crystal, case, functional, remark, result
gas-phase reaction HfCl3(NiPr2) → HfHCl3 + iPrN=CMe2, -, CCSD(T)//PBE0-D3(BJ), not checked against measurements, reaction enthalpy at 298 K 221.1 kJ mol⁻¹
the gas-phase oxidative addition RhCp + NH3 → RhH(NH2)Cp, -, CCSD(T)//ωB97X-D3(BJ), the same calculation in ωB97M-V missed its lab check on transition metals' reaction enthalpies, enthalpy of reaction at 298 K -146.0 kJ mol⁻¹
vapor-phase conversion of SiHCl3 and AlI3 into SiHCl2I and AlClI2 by exchange of ligands, -, ωB97M-V//ωB97X-D3(BJ), not checked against measurements, enthalpy of reaction at 298 K 9.6 kJ mol⁻¹; Gibbs free energy of the products relative to the reactants at 100 °C and 1 bar 1.3 kJ mol⁻¹; Gibbs free energy of the products relative to the reactants at 200 °C and 1 bar -1.1 kJ mol⁻¹; Gibbs free energy of the products relative to the reactants at 300 °C and 1 bar -3.6 kJ mol⁻¹; Gibbs free energy of the products relative to the reactants at 400 °C and 1 bar -6.1 kJ mol⁻¹
gas-phase reaction SiCl3N(C(CH3)(NCH3))(CH3) → SiCl3NHCH3 + CH3NCCH2, -, RPBE//PBE0-D3(BJ), not checked against measurements, reaction enthalpy at 298 K 95.6 kJ mol⁻¹
gas-phase silyl group transfer between Ga(CH3)3 and Si2H6 producing Ga(SiH3)(CH3)2 and SiH3CH3, -, ωB97M-V//ωB97X-D3(BJ), not checked against measurements, enthalpy of reaction at 298 K -23.7 kJ mol⁻¹; Gibbs free energy of the products relative to the reactants at 100 °C and 1 bar -28.4 kJ mol⁻¹; Gibbs free energy of the products relative to the reactants at 200 °C and 1 bar -29.5 kJ mol⁻¹; Gibbs free energy of the products relative to the reactants at 300 °C and 1 bar -30.5 kJ mol⁻¹; Gibbs free energy of the products relative to the reactants at 400 °C and 1 bar -31.4 kJ mol⁻¹
gas-phase reaction Sc(Me-amd)Cp2 → ScCp2 + Me-amd, "Me-amd: N,N'-dimethylacetamidinate", ωB97M-V//PBE0-D3(BJ), "not checked against measurements; unsure, as CCSD(T) disagrees", reaction enthalpy at 298 K 433.4 kJ mol⁻¹
vapor-phase conversion of MoO2F2 and AlH(CH3)2 into MoH(O)2F and Al(CH3)2F by exchange of ligands, -, CCSD(T)//ωB97X-D3(BJ), not checked against measurements, enthalpy of reaction at 298 K -78.7 kJ mol⁻¹
gas-phase reaction Lu(NEtMe)3 → LuH(NEtMe)2 + MeN=CHMe, -, ωB97M(2)//PBE0-D3(BJ), not checked against measurements, reaction enthalpy at 298 K 179.1 kJ mol⁻¹
gas-phase reaction BHBr2 → BBr2 + H, -, rev-vdW-DF2//PBE0-D3(BJ), not checked against measurements, reaction enthalpy at 298 K 422.9 kJ mol⁻¹
gas-phase reaction Al(CH3CH(CH3)O)Cl2 → Al(CH3)Cl2 + CH3CHO, -, r²SCAN+rVV10//PBE0-D3(BJ), not checked against measurements, reaction enthalpy at 298 K 162.6 kJ mol⁻¹
gas-phase reaction ZnH(NEt2) → ZnH2 + EtN=CHMe, -, CCSD(T)//PBE0-D3(BJ), not checked against measurements, reaction enthalpy at 298 K 110.5 kJ mol⁻¹
the gas-phase oxygen transfer MoO2Cl2 + CO → MoOCl2 + CO2, -, PBE0-D3(BJ)//ωB97X-D3(BJ), the same calculation in ωB97M-V missed its lab check on transition metals' reaction enthalpies, enthalpy of reaction at 298 K 15.0 kJ mol⁻¹
gas-phase reaction TiCp(NMe2)3 + H2 → TiCpH(NMe2)2 + HNMe2, -, r²SCAN-D4//PBE0-D3(BJ), not checked against measurements, reaction enthalpy at 298 K 76.6 kJ mol⁻¹
the gas-phase reaction TaBr5 + NH3 → TaBr4(NH2) + HBr, -, PBE0-D3(BJ), not checked against measurements, "reaction enthalpy at 298 K 21.5 kJ mol⁻¹; reaction entropy ΔS_r (298 K, 1 bar) 4 J/(mol K)"
gas-phase reaction CH3CH2CH2CH2CH3 → CH3CH2CH2 + C2H5, -, CCSD(T)//PBE0-D3(BJ), -, reaction enthalpy at 298 K 367.4 kJ mol⁻¹
gas-phase reaction FeCp2 + NH3 → FeCp(NH2) + CpH, -, CCSD(T)//PBE0-D3(BJ), not checked against measurements; a large T1 diagnostic, reaction enthalpy at 298 K 227.6 kJ mol⁻¹
the gas-phase protolysis Rh(CH2CHCH2)3 + CH3OH → Rh(CH2CHCH2)2(CH3O) + CH3CHCH2, -, r²SCAN-D4//ωB97X-D3(BJ), the same calculation in ωB97M-V missed its lab check on transition metals' reaction enthalpies, enthalpy of reaction at 298 K 53.6 kJ mol⁻¹
gas-phase reaction CH3CH2CH2CH3 → CH3CHCHCH3 + H2, -, optB88-vdW//PBE0-D3(BJ), not checked against measurements, reaction enthalpy at 298 K 101.3 kJ mol⁻¹
gas-phase ligand-exchange reaction GaF3 + SiH3N(CH3)2 → Ga(N(CH3)2)F2 + SiH3F, -, PBE0-D3(BJ)//ωB97X-D3(BJ), not checked against measurements, enthalpy of reaction at 298 K -54.3 kJ mol⁻¹
bimolecular gas-phase abstraction step H + MoO2I2 → MoO2I + HI, -, PBE0-D3(BJ)//ωB97X-D3(BJ), the same calculation in ωB97M-V missed its lab check on transition metals' reaction enthalpies, enthalpy of reaction at 298 K -6.4 kJ mol⁻¹
gas-phase reaction Ta(NtBu)H(NEt2)2 → Ta(NtBu)(NEt2) + HNEt2, -, r²SCAN-D4//PBE0-D3(BJ), not checked against measurements, reaction enthalpy at 298 K 341.9 kJ mol⁻¹
the gas-phase reaction SiBrCl3 → SiCl3 + Br, -, ωB97M(2)//PBE0-D3(BJ), -, reaction enthalpy at 298 K 385.8 kJ mol⁻¹
vapor-phase conversion of MoO2Br2 and Al(C2H5)3 into MoO2(C2H5)Br and Al(C2H5)2Br by exchange of ligands, -, ωB97M-V//ωB97X-D3(BJ), not checked against measurements, enthalpy of reaction at 298 K -64.9 kJ mol⁻¹; Gibbs free energy of the products relative to the reactants at 100 °C and 1 bar -69.4 kJ mol⁻¹; Gibbs free energy of the products relative to the reactants at 200 °C and 1 bar -70.8 kJ mol⁻¹; Gibbs free energy of the products relative to the reactants at 300 °C and 1 bar -72.3 kJ mol⁻¹; Gibbs free energy of the products relative to the reactants at 400 °C and 1 bar -73.8 kJ mol⁻¹
the gas-phase reaction Ni(dmamp)2 + HF → NiF(dmamp) + Hdmamp, dmamp: 1-dimethylamino-2-methyl-2-propoxo, ωB97M(2)//PBE0-D3(BJ), not checked against measurements; far from the other functionals; a ground state's spin is unsure, reaction enthalpy at 298 K 114.4 kJ mol⁻¹